Simulation summary

(1-102)-oriented α-Al2O3 with 0.8 HF/nm² adsorbed on a previously adsorbate-free surface, 1.22 nm^2 surface supercell
functional: r²SCAN+rVV10
mean Bader charge (added F bonded to 1 Al): -0.88 e
mean F-Al bond length (added F bonded to 1 Al): 1.721 Å

H3PO4-induced splitting of Si(OSiH3)(OH)2-OSiH3 (SiO2 model cluster) at its Si–O bond under aqueous conditions, microsolvated with 1 extra H2O, 1 mol·L⁻¹ etchant, associative (via adduct)
functional: LC-ωPBE-D3(BJ)/SMD//B3LYP-D4
remark: this method missed its lab check
Gibbs energy barrier at 25 °C (largest rise from the reactants or any minimum reached first): 77.1 kJ/mol
log10 of the Eyring rate per bond in s⁻¹ (25 °C, 1 mol/L of etchant): -0.7

one adsorbed Mg atom on an Ni(100) substrate
functional: r²SCAN+rVV10
remark: this method missed its lab check on barriers
hopping diffusion barrier in the easiest direction: 0.355 eV

H-covered Si(001)-2×1, reaction Ga(CH3)3(g) + H* → Ga(CH3)2* + CH4(g) (exchange with a surface group; the two bonds swap partners) at a surface Ge atom next to Si, 2.36 nm² cell
functional: transition-state theory on HSE06-D3(BJ)//r²SCAN+rVV10 with a ωB97M-V cluster correction
remark: not checked against measurements
log10 of the rate of crossing the barrier in s⁻¹ (from the gas at 1 Torr, per free site, 400 °C): -4.4
log10 of the rate of crossing the barrier in s⁻¹ (from the gas at 1 Torr, per free site, 600 °C): -3.0
log10 of the rate of crossing the barrier in s⁻¹ (from the gas at 1 Torr, per free site, 800 °C): -2.2
log10 of the rate of crossing the barrier in s⁻¹ (from the gas at 1 Torr, per free site, 1000 °C): -1.5
log10 of the rate constant of crossing the barrier in s⁻¹ (from the adsorbed state, 400 °C): 3.6
log10 of the rate constant of crossing the barrier in s⁻¹ (from the adsorbed state, 600 °C): 5.5

abstraction SiH3N(CH3)2(g) + Br(g) → SiH2N(CH3)2(g) + HBr(g)
functional: ωB97M-V//ωB97X-D3(BJ)
reaction enthalpy at 298 K: 16.6 kJ/mol
Gibbs energy of reaction at 100 °C and 1 bar: 7.6 kJ/mol
Gibbs energy of reaction at 200 °C and 1 bar: 4.9 kJ/mol
Gibbs energy of reaction at 300 °C and 1 bar: 2.2 kJ/mol
Gibbs energy of reaction at 400 °C and 1 bar: -0.5 kJ/mol

monoclinic ZrO2 in P21/c, Pd on Zr's site, charge +1, spin 1/2, about C1 symmetry, nucleus: Zr with 7 O at 2.03 to 2.39 Å, 2.39 Å from the atom with the most spin
functional: r²SCAN on HSE06 geometries
remark: a lower, rearranged state exists
net spin on the atom (in its Voronoi cell): -0.009 electrons

oxygen-vacancy–chlorine complex near the interface of an amorphous HfO2 film on amorphous SiO2, in the amorphous HfO2, 1.2 Å away from interface 1
functional: hybrid DFT (HSE06)
remark: one site in one model; a nearby site is lower; a lower state of another sort isn't counted; a lower structure may be missing; includes a wider rearrangement of the stack; not checked against measurements
passivation reaction energy (negative if exothermic) exchanging atoms with Cl2 molecules (Fermi level at mid-gap of amorphous HfO2): -2.41 eV
passivation reaction energy (negative if exothermic) from HCl, releasing 1/2 H2 (Fermi level at mid-gap of amorphous HfO2): -1.43 eV

TiSi2 in Fddd, free-standing 1.24 nm thick (111) film, with a the shortest axis and c the longest, 20 atomic layers, both faces Si-terminated and cut 0.28 Å above the next Si layer, with 4.4 F atoms/nm² adsorbed in an ordered layer on the top face, 300 K, current along [1-10], by projection on atomic spheres
functional: DFT (r2SCAN)
share of the ballistic conductance (layer 6 from the top, Si): 1.4 %
share of the ballistic conductance (layer 7 from the top, Si): 1.2 %
share of the ballistic conductance (layer 8 from the top, Si): 1.2 %
share of the ballistic conductance (layer 9 from the top, Si): 1.2 %
share of the ballistic conductance (layer 10 from the top, Ti): 10.7 %
share of the ballistic conductance (layer 11 from the top, Ti): 10.8 %

gas-phase reaction HfCpCl3 + Si(NH2)(OSiH3)3 → Hf(NHSi(OSiH3)3)CpCl2 + HCl, second reactant: a molecular model of an amino group on oxide; surface modeled: silicon oxynitride
functional: PBE0-D3(BJ)//ωB97X-D3(BJ)
remark: not checked against measurements; the saddle lies below the separated products; another of the model's groups binds in the highest saddle, which may lie too low
activation enthalpy at 298 K (from separated reactants, singlet path): 27.3 kJ/mol

initially bare VN(100), after replacing 6.0 N per nm² by 3 Cl each, removal of one surface atom as VCl(g), 0.67 nm² cell
functional: rev-vdW-DF2//r²SCAN+rVV10
remark: not checked against measurements; a rebuilt layer, which a real surface needn't reach; an upper bound; its electronic state is in doubt
removal energy (at the easiest site found, with any ligands taken from the surface): 4.90 eV

HfZrO4 in Pc, La on Zr's site next to W on Hf's site, polar orthorhombic phase, Hf and Zr in alternate (001) planes, charge -1, spin 1, about C1 symmetry, nucleus: Zr with 7 O at 2.04 to 2.25 Å, 3.43 Å from the atom with the most spin
functional: hybrid DFT (HSE06)
remark: hardly checked against measurements for such a metal; the isotropic part is numerically unsure by about 3 MHz; the isotropic part lacks core polarization
principal ⁹¹Zr hyperfine value (smallest in size): -5.34 MHz
principal ⁹¹Zr hyperfine value (middle in size): -5.88 MHz
principal ⁹¹Zr hyperfine value (largest in size): -6.57 MHz

OH/H-terminated AlN(10-10) (one OH on each top-layer Al, one H on each top-layer N), surface O atom (bonded to 2 H and Al; donating an H bond to Cl, donating an H bond to O; level with the adsorbate-free surface's top heavy atom) beside intact adsorbed AlCl3, coverage 1.08 × 10¹⁴ cm⁻²
functional: r²SCAN+rVV10
remark: the surface is metastable, as it has a lower form; a bond of the surface opens
shortest bond length O-H: 1.00 Å
longest bond length O-H: 1.03 Å
bond length O-Al: 1.82 Å
hydrogen-bond length from H to its acceptor (donated to Cl): 2.03 Å
hydrogen-bond length from H to its acceptor (donated to O): 1.53 Å

Sn at the coincidence interface of Ru(0001) with Si-terminated 3C-SiC(111), one solute atom per 0.76 nm², matched at 4:3 surface cells, rotated by 30°, SiC strained by 1.4% and 1.4%
functional: RPBE
remark: the same calculation in r2SCAN missed its lab check; an idealized interface, with no sites tried inside the SiC; includes a transfer of charge that parted faces wouldn't have
Rice-Wang change in the work of separation per solute atom (negative if embrittling) (solute on the SiC fracture surface): -1.61 eV

α-cristobalite SiO2(101) with 2.4 OSiMe3 and 2.4 OH per nm², C atom (in a molecule with no bond to the surface; bonded to 3 H and Hf) of intact adsorbed Hf(MeCp)2Me(OMe), coverage 0.61 per nm²
functional: HSE06 ΔSCF on r²SCAN+rVV10 geometries
remark: not checked against measurements; one of several forms of this termination
core-level C 1s binding-energy shift (relative to C bonded to 3 H and Hf in gaseous Hf(MeCp)2Me(OMe)): -0.69 eV

Rh in Fm-3m, #225, (111) cleavage through a layer of interstitial C, Γ_C = 4.0 nm⁻² (1 per 4 primitive 2D cells), cell charge q = 0, cleaved between atomic planes spaced by 2.19 Å
functional: DFT (r2SCAN)
remark: r2SCAN probably overstates the clean faces' magnetism
largest atomic magnetic moment (at a rigid opening of 1.4 Å): 0.48 μB
largest atomic magnetic moment (at a rigid opening of 2.2 Å): 0.53 μB
largest atomic magnetic moment (rigidly separated, far apart): 0.57 μB

dissociation of adsorbed CH3CH2I into adsorbed CH3CHI and H on PF3-precovered Mo(110) (3.6 PF3 per nm²), cell cross-section 1.12 nm^2
functional: rev-vdW-DF2
remark: this method missed its lab check on clean surfaces' barriers; the path may rise further; any barrier to entering the layer is left out; only an estimate, as no saddle converged; further bonds break past the saddle; the top lies below the separated reactants or products
energy of the transition state relative to the gas-phase reactant: -1.10 eV

H-covered Au(100) at a coverage of 5.9 H atoms/nm², starting from the clean surface, 1.34 nm^2 surface supercell
functional: r²SCAN+rVV10
number of broken back bonds in the cell: 0

4H-SiC(0001) with one H on each top Si atom, recoil ejection of SiH from the surface, kick 50° from the outward normal at a random open azimuth to the group SiH as a whole, which has 3 Si-C bonds to the surface and whose Si lies 1.49 Å below the highest atom, 0.98 nm² cell at 0 K
functional: r²SCAN molecular dynamics
remark: not checked against measurements
outward kinetic energy left to the SiH once it has escaped (estimated after a recoil of 14.91 eV): 0.01 eV
outward kinetic energy left to the SiH2 once it has escaped (estimated after a recoil of 22.82 eV): 4.38 eV

amorphous LaAlO3, reaction Al-O + CH3OH → Al-OCH3 + H-O of one molecule with one Al-O bond, at one 1.72 Å bond picked for a low transition state, with the attacked Al bonded to 4 O, and the leaving O to 1 Al and 2 La at angles of 103° and 143° to the bond
functional: r²SCAN+rVV10
remark: barely checked against measurements; a learned potential made the glass; other bonds change too; probably about 0.2 eV too low, to judge by coupled cluster on molecules; the search is unsure in glasses with a metal; includes the molecule's move from another atom, where it may react more easily; the attacked bond doesn't fully break; a higher saddle may lie on the way
activation barrier (from the molecule's lowest state beside the bond): 0.54 eV

monoclinic HfO2 in P21/c, #14, Mg–Y complex (Mg_Hf–Y_Hf), charge 0, spin 1/2, about C1 symmetry, nucleus: Hf with 7 O at 2.09 to 2.26 Å, 3.1 Å from the atom with the most spin
functional: DD-PBE0 on HSE06 geometries
net spin on the atom (in its Voronoi cell): -0.005 electrons

amorphous In-Ga oxide (In:Ga = 1:2), Ga atom (neighbours O at 1.82, 1.88, 1.91 and 1.92 Å; nearest metal Ga at 2.99 Å; 2.25 Å from the defect) at an O vacancy (charge +2; the missing O was bonded to 3 Ga; nearest metals Ga at 2.0 Å, Ga at 2.1 Å, Ga at 2.2 Å, In at 3.2 Å and Ga at 3.7 Å)
functional: DFT (r2SCAN)
remark: such values missed their lab check; a learned potential made the glass; includes a lasting rearrangement of the glass
quadrupole coupling C_Q of ⁷¹Ga: 33.4 MHz
field-gradient asymmetry η: 0.55

otherwise H-terminated Si(110), band of the wag of H bonded to B and Ge (mixed with the rock of BH2 bonded to two Ge; twist of BH2 bonded to two Ge; one mode per cell) at the reacting site after the step B2H6(g) → BH3* + BH3(g) (at two bonded surface atoms (bare Ge and bare Ge)), supercell cross-section 1.3 nm²
functional: r²SCAN+rVV10
remark: the product may have lower forms
share of the named motion in the band: 42 %

surface step WOCl4* + H* → WOCl3* + HCl* on the Si-terminated (112) surface of tetragonal WSi2 with 7.2 pre-adsorbed H per nm², cell cross-section 1.24 nm^2
functional: harmonic transition-state theory on rev-vdW-DF2
remark: this method missed its lab check on clean surfaces' barriers; the layer rearranges into a higher form than its reference, and a lower one may exist; the barrier may be too high, as the path starts above the reactants' lowest state; the barrier may be too low, as DFT didn't follow the whole path; DFT didn't follow the whole path; may be too fast, as any rise to the separated fragments isn't counted; further bonds break past the saddle
log10 of the forward rate constant in s⁻¹ (200 °C, per site at unit coverages): -7.4
log10 of the forward rate constant in s⁻¹ (300 °C, per site at unit coverages): -3.7
log10 of the forward rate constant in s⁻¹ (400 °C, per site at unit coverages): -1.2

hydroxylated β-Ga2O3(010), with 5.8 terminal OH and 5.8 bridging OH per nm², surface Ga atom (bonded to 5 O, and to O of the adsorbate; 1.8 Å below the adsorbate-free surface's top heavy atom) beside the adsorbed product of the step O-GaEt2* + H2O → O-GaEt(OH)* + C2H6 (earlier: GaEt3 binds at O-H and loses Et as C2H6), coverage 0.73 per nm²
functional: r²SCAN+rVV10
remark: the product may have lower forms
shortest bond length Ga-O: 1.89 Å
longest bond length Ga-O: 2.07 Å
bond length Ga-O (to the adsorbate): 2.09 Å